DFT results

the (021) Cs3TaTe4 surface in Pnma was studied in r²SCAN+rVV10, where its surface energy equals 0.3 J/m². Within HSE06 hybrid DFT, SrNb2O4 in Pbcm is found to have an energy of formation of -2.7 eV per atom. Rb2CuTaTe4 in Fddd was studied in r²SCAN+rVV10, where its net moment equals 0.0 μB per atom. magnesium orthogermanate (Mg2GeO4) in Fd-3m was studied in the study of doping limits (r²SCAN, against HSE06's band edges), where its p-type doping limit above the valence-band top equals 1.40 eV and its n-type doping limit below the conduction-band bottom equals 0.14 eV. Cs2AgTaTe4 in Fddd was studied in r²SCAN+rVV10, where its calculated band gap equals 1.3 eV. Within r²SCAN+rVV10, CdZn3CrON4 in P1 is found to have a calculated band gap of 1.3 eV. AlZr3Ti5WO20 in P-1 was studied in r2SCAN meta-GGA, where its energy of formation equals -3.3 eV per atom. Zn8Ta7O24(NSO3) in P1 was studied in r²SCANh, where its energy of formation equals -2.4 eV per atom.